Simulation summary

1. rhombohedral NaSnTa2S4 (space group R-3m): optB86b-vdW formation enthalpy -1.1 eV atom⁻¹